First-principles data

hexagonal Sn₆HgBa₄ in P6̄m2, no. 187 | r²SCAN+rVV10 | energy of formation -0.71 eV/atom
orthorhombic NiGdB₄ in Cmmm, no. 65 | DFT (r2SCAN) | energy of formation -0.52 eV/atom
Pt7Sn3Se12 in Pm | DFT (r2SCAN) | energy of formation -0.48 eV/atom
LiCdGa in P6/mmm | DFT (r2SCAN) | energy of formation -0.15 eV/atom